Calculated properties

At the rev-vdW-DF2 level, BO* → B* + O* on the Si-terminated PtSi(011) surface (b < a < c setting) shows a stretched B-O bond length in the TS geometry (bond breaking) of 2.49 Å, a ν_imag of the transition state (magnitude, slab frozen) of 203 cm⁻¹, a net Bader charge of the adsorbate at the transition state of -1.44 e and a ZPE difference between transition state and initial state of -0.05 eV.
At the rev-vdW-DF2 level, BO* dissociation to B* and O* on the Ir(211) surface (remark: the barrier may be too low, as DFT didn't follow the whole path) shows a stretched B-O bond length in the TS geometry (bond breaking) of 2.40 Å, a ν_imag of the transition state (magnitude, slab frozen) of 147 cm⁻¹, a net Bader charge of the adsorbate at the transition state of -0.35 e and a ZPE difference between transition state and initial state of -0.02 eV.
At the rev-vdW-DF2 level, the reaction BO* → B* + O* on Al-terminated γ-TiAl(110) shows a stretched B-O bond length in the TS geometry (bond breaking) of 2.16 Å, a ν_imag of the transition state (magnitude, slab frozen) of 157 cm⁻¹, a net Bader charge of the adsorbate at the transition state of -3.09 e and a ZPE difference between transition state and initial state of -0.04 eV.
According to rev-vdW-DF2, splitting of BH2OC(CH3)(CHC(CH3)(O))* on Rh(111) into co-product adsorbates acetylacetonate (acac*) and BH2* (acac: acetylacetonate) has a stretched B-O bond length in the TS geometry (bond breaking) of 1.95 Å, a ν_imag of the transition state (magnitude, slab frozen) of 267 cm⁻¹, a net Bader charge of the adsorbate at the transition state of -0.60 e and a ZPE difference between transition state and initial state of -0.01 eV.